r²SCAN+rVV10 run on Mn2FeGaC [No. 123] finished: density of states within about 0.4 eV of the Fermi level = 0.460 states/eV per atom, spin polarisation near the Fermi level = -27.85 %, largest spin moment on one atom = 3.107 μB
PET-OMAD-S (machine-learned potential) run on BaIrGa2 [No. 194], neutral hydrogen interstitial, 32-atom cell, μi = μi(pure element) finished: formation energy = -0.51 eV